Formula, Space group, System, Functional, Remark, γ_surf [J/m²]
(110) PdPtS₂ surface, "Pmm2, no. 25", 12.1 Å film, PBE, doubtful: it includes the strain energy of another functional's geometry, 0.7